Calculated properties

With r2SCAN, we obtain for GdHf3H8 in Pm-3m (remark: the magnetic order is undecided) a magnetic moment of 0.60 μB/atom. Calculations on NaClO4 in C222_1 with PBE yield a magnetic moment of 0.00 μB/atom.